Computed values

orthorhombic Mn<sub>3</sub>HgS<sub>4</sub> (Pmm2, no. 25); PBEsol+DMFT (remark: not the ground state); theoretical band gap E<sub>g</sub>: 1.58 eV
tetragonal Ba<sub>2</sub>SrSn<sub>2</sub>O<sub>7</sub> (I4/mmm, no. 139), 15 GPa; r2SCAN; theoretical band gap E<sub>g</sub>: 3.80 eV
Ta2MoO8 (Cmmm); HSE06; theoretical band gap E<sub>g</sub>: 0.73 eV
trigonal Co<sub>6</sub>NiTa<sub>2</sub>V<sub>2</sub> (P3m1, no. 156), under biaxial strain of -4.5% in the (0001) plane; HSE06; theoretical band gap E<sub>g</sub>: 0.00 eV
trigonal PbCd<sub>2</sub>SeTe<sub>2</sub> (P3m1, no. 156), 0.5 GPa; HSE06; theoretical band gap E<sub>g</sub>: 1.10 eV
trigonal Na<sub>2</sub>IrF<sub>6</sub> (P-31m, no. 162); HSE06; theoretical band gap E<sub>g</sub>: 2.07 eV
HfTiO4 (I-4m2); GW (G0W0@r²SCAN); theoretical band gap E<sub>g</sub>: 4.01 eV [expt.: HfTiO4 (orthorhombic, Pbcn): optical gap 3.42 eV (nanostructure, nanocrystalline sputtered film, allowed indirect transition, optical transmission)]
rhombohedral As<sub>2</sub>O<sub>3</sub> (R3m, no. 160), under uniaxial strain of -2% in the [1-100] direction; r²SCANh; theoretical band gap E<sub>g</sub>: 4.51 eV [expt.: unstrained As2O3 (monoclinic, P21/c): band gap 4.0 eV]
tetragonal Sc<sub>4</sub>In<sub>2</sub>GaN<sub>7</sub> (I4mm, no. 107), under uniaxial strain of +0.8% in the [001] direction; r2SCAN; theoretical band gap E<sub>g</sub>: 0.61 eV
LuYAl6 (P4/mmm); LAK; theoretical band gap E<sub>g</sub>: 0.00 eV
Mg2Ti4CN (P-3m1), -3% uniaxial strain along [0001]; HSE06; theoretical band gap E<sub>g</sub>: 0.00 eV
tetragonal MnCo<sub>3</sub>Pt<sub>2</sub>Ni<sub>2</sub> (P-4m2, no. 115), 8 GPa; HSE06; theoretical band gap E<sub>g</sub>: 0.00 eV
tetragonal Tl<sub>2</sub>MnF<sub>4</sub> (I4/mmm, no. 139), at the lattice parameters of Cs<sub>2</sub>MnF<sub>4</sub>; r²SCAN0; theoretical band gap E<sub>g</sub>: 4.24 eV
monoclinic Cd<sub>8</sub>SeS<sub>3</sub>Te<sub>4</sub> (C2, no. 5), at the lattice parameters of Hg<sub>8</sub>SeS<sub>3</sub>Te<sub>4</sub>; r²SCANh; theoretical band gap E<sub>g</sub>: 1.59 eV
monoclinic Ga<sub>5</sub>N<sub>2</sub>P<sub>2</sub>As (C2, no. 5), atomic ordering with C2 symmetry; HSE06; theoretical band gap E<sub>g</sub>: 1.39 eV
Li2PbSnS2Se2 (P2), +1.5% biaxial strain in the (001) plane, other dimensions held; TASK; theoretical band gap E<sub>g</sub>: 2.86 eV
rhombohedral InGa<sub>6</sub>As<sub>7</sub> (R3m, no. 160); vdW-DF-C09 (remark: doubtful: the gap is so narrow that the bands may be crossed or inverted); theoretical band gap E<sub>g</sub>: 0.03 eV
Ca2Ir2Al (Immm), -1.5% uniaxial strain along [001]; r2SCAN; theoretical band gap E<sub>g</sub>: 0.00 eV
monoclinic C<sub>22</sub>H<sub>18</sub>N<sub>4</sub>O<sub>6</sub>S<sub>2</sub> (P2<sub>1</sub>/c, no. 14), under uniaxial strain of +1.5% in the [100] direction; HSE06+D3; theoretical band gap E<sub>g</sub>: 2.12 eV
kesterite Cu<sub>2</sub>ZnSnSe<sub>4</sub>, under biaxial strain of +0.75% in the (110) plane; PBEsol; theoretical band gap E<sub>g</sub>: 0.00 eV [expt.: unstrained Cu2ZnSnSe4 (tetragonal, I-4): band gap 1.0 eV]
triclinic C<sub>5</sub>H<sub>5</sub>NTe<sub>3</sub> (P-1, no. 2), under biaxial strain of +2.4% in the (001) plane; rVV10 (remark: doubtful: the gap is so narrow that the bands may be crossed or inverted); theoretical band gap E<sub>g</sub>: 0.14 eV
rhombohedral VHg (R-3m, no. 166); SCAN+rVV10 (remark: not the ground state; doubtful: it relaxed to a cell whose proportions differ from the given one's by over 8%); theoretical band gap E<sub>g</sub>: 0.00 eV
trigonal HfW<sub>4</sub>Si<sub>3</sub>C<sub>8</sub> (P3m1, no. 156), under biaxial strain of +3% in the (0001) plane; r2SCAN; theoretical band gap E<sub>g</sub>: 0.00 eV
fcc Ar (Fm-3m), at 4 GPa; HSE06+D3; theoretical band gap E<sub>g</sub>: 10.87 eV [expt.: Ar (solid, Fm-3m) at ambient pressure: band gap 14.3 eV (solid, not at room temperature)]